First-principles data

a Si dangling bond (backed by two Si and one O) near the interface of Al2O3 on Si(001), 0.6 Å into the Si from interface 1, the upper (001) face of Si against Al2O3, total charge 0, reaction: Si• + H2O → Si-OH + H by RPBE (remark: one path at one site in one model; the released atom ends up bonded, not free; an end point may not be fully relaxed; the path dips below its start; not checked against measurements) => initial-state energy on the reaction path, measured from the bare neutral dangling bond and isolated H2O 0.48 eV
threefold-coordinated C atom (Si_3≡C•) near the interface of SiO2 on polar 4H-SiC faces, 0.8 Å into the 4H-SiC from interface 2, the C face, (000-1), of 4H-SiC against SiO2, total charge 0, reaction: C• + H2O → C-OH + H by HSE (remark: one path at one site in one model; not checked against measurements) => initial-state energy on the reaction path, measured from the bare neutral dangling bond and isolated H2O 0.57 eV, transition-state energy, ETS, with the bare neutral dangling bond and H2O in the gas phase as the energy zero 3.01 eV, energy of the reaction-path end point relative to the neutral dangling bond and H2O at infinite separation 2.14 eV
SiO2 on Si0.75Ge0.25(001) strained to the silicon lattice, Si dangling bond (backed by two Si and one Ge, a model of the Pb1 centre) near the interface, 1.0 Å into the Si0.75Ge0.25 from interface 1, total charge 0, reaction: Si• + H2O → Si-OH + H by r²SCAN (remark: one path at one site in one model; the released atom ends up bonded, not free; an end point may not be fully relaxed; not checked against measurements) => initial-state energy on the reaction path, measured from the bare neutral dangling bond and isolated H2O -0.33 eV, transition-state energy, ETS, with the bare neutral dangling bond and H2O in the gas phase as the energy zero 1.58 eV, energy of the reaction-path end point relative to the neutral dangling bond and H2O at infinite separation -0.30 eV
a Ge dangling bond (backed by two Ge and one O) near the interface of GeO2 on Ge(001), 0.9 Å into the Ge from interface 1, total charge 0, reaction: Ge• + H2O → Ge-OH + H by LC-ωPBE (remark: one path at one site in one model; the released atom ends up bonded, not free; an end point may not be fully relaxed; the path dips below its start; not checked against measurements) => initial-state energy on the reaction path, measured from the bare neutral dangling bond and isolated H2O 0.21 eV
•Si≡(Ge,O,Si) dangling bond near the interface of the HfO2/SiO2/Si0.5Ge0.5(001) stack with the Si0.5Ge0.5 strained to Si, 0.7 Å into the Si0.5Ge0.5 from interface 1, the upper (001) face of Si0.5Ge0.5 against SiO2, total charge 0, reaction: Si• + H2O → Si-OH + H by RPBE (remark: one path at one site in one model; the released atom ends up bonded, not free; not checked against measurements) => initial-state energy on the reaction path, measured from the bare neutral dangling bond and isolated H2O -0.98 eV, transition-state energy, ETS, with the bare neutral dangling bond and H2O in the gas phase as the energy zero 0.79 eV
near-interface As dangling-bond trap with Al, Ga and In back bonds (one of each) for Al2O3 on As-terminated In0.5Ga0.5As(001), 1.1 Å into the In0.5Ga0.5As from interface 1, the upper As-terminated (001) face of In0.5Ga0.5As against Al2O3, total charge 0, reaction: among the atoms of As• + H2O, a step that breaks O-H and forms As-H by r²SCAN+rVV10 (remark: one path at one site in one model; may include a change elsewhere in the stack; not checked against measurements) => initial-state energy on the reaction path, measured from the bare neutral dangling bond and isolated H2O -0.79 eV
Si DB (back-bond neighbors: 1 Ge, 1 O, 1 Si) near the SiO2/strained Si0.5Ge0.5(001) interface (in-plane lattice constant of Si), 0.7 Å into the Si0.5Ge0.5 from interface 2, total charge 0, reaction: Si• + H2O → Si-OH + H by r²SCAN+rVV10 (remark: one path at one site in one model; the released atom ends up bonded, not free; not checked against measurements) => initial-state energy on the reaction path, measured from the bare neutral dangling bond and isolated H2O 0.56 eV, transition-state energy, ETS, with the bare neutral dangling bond and H2O in the gas phase as the energy zero 0.68 eV
near-interface Si dangling bond (back bonds: 2 N, 1 O) in Si4O5N2 on Si(001), 1.9 Å into the amorphous Si4O5N2 from interface 1, total charge 0, reaction: Si• + H2O → Si-OH + H by HISS (remark: one path at one site in one model; an end point may not be fully relaxed; the path dips below its start; not checked against measurements) => initial-state energy on the reaction path, measured from the bare neutral dangling bond and isolated H2O -0.26 eV